DFT results

GaCd2LiS4 in #82, under biaxial strain of +4.5% in the (001) plane, other dimensions fixed | mBEEF | directional harmonic mean hole mass ⟨1/mh*⟩⁻¹: 0.691 m_e
ilmenite-type TiZnO3 in #148, +0.5% uniaxial deformation along [0001] | r2SCAN | directional harmonic mean hole mass ⟨1/mh*⟩⁻¹: 1.433 m_e | strain energy per atom: 0.150 meV per atom | axial stress under uniaxial loading (tensile positive): 1.113 GPa
C22H12N2O2S in #2, at a pressure of 0.5 GPa | rVV10 (remark: doubtful) | directional harmonic mean hole mass ⟨1/mh*⟩⁻¹: 6.093 m_e
LaSn2TaO6 in R-3 | PBEsol | directional harmonic mean hole mass ⟨1/mh*⟩⁻¹: 0.666 m_e
C18H12N4 in #2 | r2SCAN+rVV10 (remark: doubtful) | directional harmonic mean hole mass ⟨1/mh*⟩⁻¹: 0.914 m_e
YGeTaO6 in #149, under biaxial strain of -3% in the (0001) plane | r2SCAN | directional harmonic mean hole mass ⟨1/mh*⟩⁻¹: 1.983 m_e | median energy of optical excitations: 9.836 eV | strain energy per atom: 26.26 meV per atom | mean in-plane stress σ∥ (positive = tensile): -11.47 GPa
C4H10N4Se2 in #2, at a pressure of 4 GPa | rVV10 (remark: doubtful) | directional harmonic mean hole mass ⟨1/mh*⟩⁻¹: 1.458 m_e
VBa2O3H in #71 | r2SCAN (remark: doubtful) | directional harmonic mean hole mass ⟨1/mh*⟩⁻¹: 5.546 m_e
InSc2Y2N5 in #12 | WC | directional harmonic mean hole mass ⟨1/mh*⟩⁻¹: 0.482 m_e
Lu2CN2O2 in #164 | PBEsol+SOC (remark: doubtful) | directional harmonic mean hole mass ⟨1/mh*⟩⁻¹: 4.725 m_e
Zn2Pb2Se3Te in #5 | HSE06 (remark: doubtful) | directional harmonic mean hole mass ⟨1/mh*⟩⁻¹: 0.557 m_e
KRbCd2Ir2Cl12 in C2, +2% uniaxial strain along [100] | r2SCAN (remark: doubtful) | directional harmonic mean hole mass ⟨1/mh*⟩⁻¹: 3.196 m_e